Simulation summary

At the DFT-PBEsol level, CdSc2Zr in P4/mmm shows a ΔH_f of -0.19 eV per atom.
At the RPA@r2SCAN level, TaIr7 in Fm-3m shows a ΔH_f of -0.34 eV per atom.